1. Ge1 Pd3 Pt1 Si3 (Cc): DFT (PBE) (remark: doubtful: it includes the strain energy of another functional's geometry) enthalpy of mixing ΔH_mix from the Cmc21 end members PtPd₃Si₄ and PtPd₃Ge₄ 14.29 meV/atom